Calculated properties

Q: What does DFT-PBEsol give for AuSn2Sb2 (space group Aea2) (remark: doubtful)?
A: The DOS within ~0.2 eV of E_F is 0.490 states/eV per atom.